DFT results

(100) Ta2NbGe2 surface in P4/mbm, slab thickness = 6.8 Å; DFT (PBEsol); surface energy per unit area 2.40 J/m²
(110) Ir3Ni surface in P4/mmm, slab thickness = 7.6 Å; DFT (PBEsol); surface energy per unit area 3.25 J/m²
(110) half-Heusler MgCuSb surface, slab thickness = 10.9 Å; r2SCAN meta-GGA; surface energy per unit area 0.84 J/m²
(110) YHf4Ru5 surface in P4/mmm, slab thickness = 9.1 Å; PET-OMAD-S (machine-learned potential); surface energy per unit area 2.15 J/m²
(11-20) SrZnO2 surface in R-3m, slab thickness = 3.8 Å; MACE-MPA-0+D3(BJ) (machine-learned potential); surface energy per unit area 0.70 J/m²
(11-20) Zr4SiC2P surface in P-6m2, slab thickness = 6.7 Å; r2SCAN meta-GGA; surface energy per unit area 2.00 J/m²
(100) ordered Rb0.5Li0.5Cl surface in Cmcm, slab thickness = 8.2 Å; DFT (PBEsol); surface energy per unit area 0.21 J/m²
(0001) AuAl surface in P63/mcm, slab thickness = 7.1 Å; r2SCAN meta-GGA; surface energy per unit area 1.04 J/m²
(100) TiV6Mn2 surface in C2/m, slab thickness = 4.4 Å; r²SCAN+rVV10 (remark: doubtful); surface energy per unit area 2.73 J/m²
(001) MgY2Te4 surface in C2/m, slab thickness = 13.1 Å; DFT (PBEsol); surface energy per unit area 1.04 J/m²
(010) RbCo3O6 surface in C2/m, slab thickness = 4.2 Å; PET-OMat-S (machine-learned potential); surface energy per unit area 0.88 J/m²
RuO2 in P42/mnm, (100) surface, 11.2 Å film; DFT-LDA (remark: doubtful: it includes the strain energy of another functional's geometry); surface energy per unit area 2.01 J/m²
(100) W2NiP3 surface in C2/m, slab thickness = 12.1 Å; rev-vdW-DF2 (remark: doubtful: it includes the strain energy of another functional's geometry); surface energy per unit area 2.14 J/m²
(11-20) BaSrMgPd surface in R3m, slab thickness = 6.9 Å; MACE-MPA-0 (machine-learned potential); surface energy per unit area 0.44 J/m²
(110) MnRhCoGa surface in F-43m, slab thickness = 6.2 Å; r2SCAN meta-GGA (remark: doubtful); surface energy per unit area 1.92 J/m²
(110) La5AgIn4 surface in P4/mmm, slab thickness = 10.4 Å; DFT (PBEsol); surface energy per unit area 0.80 J/m²
Ta2W in I4/mmm, (001) surface, 9.8 Å film; r²SCAN+SOC; surface energy per unit area 2.87 J/m²
(11-20) Ru3CuAl2 surface in P-3m1, slab thickness = 8.4 Å; WC (remark: doubtful: it includes the strain energy of another functional's geometry); surface energy per unit area 2.48 J/m²
(10-10) Pt3Te2 surface in R32, slab thickness = 7.8 Å; SCAN+rVV10 (remark: doubtful: it includes the strain energy of another functional's geometry); surface energy per unit area 0.93 J/m²
(110) AgCu3 surface in P4/mmm, slab thickness = 5.7 Å; DFT (PBEsol); surface energy per unit area 1.52 J/m²
(100) Sc2Co2Zn surface in Immm, slab thickness = 7.9 Å; HSE06 hybrid DFT (remark: doubtful: it includes the strain energy of another functional's geometry); surface energy per unit area 1.71 J/m²
(100) Cu4Al surface in I4/m, slab thickness = 8.6 Å; DFT (PBEsol); surface energy per unit area 1.91 J/m²
(100) CdHg2SSe2 surface in Cmc21, slab thickness = 12.8 Å; DFT (PBEsol); surface energy per unit area 0.18 J/m²
(11-20) CoPt2Cu surface in R-3m, slab thickness = 13.4 Å; r2SCAN meta-GGA; surface energy per unit area 2.02 J/m²